Computed values

## ZnGa3Al4 (Imm2)
LDA results
average DOS within approximately ±0.2 eV of the Fermi level: 0.356 states/eV per atom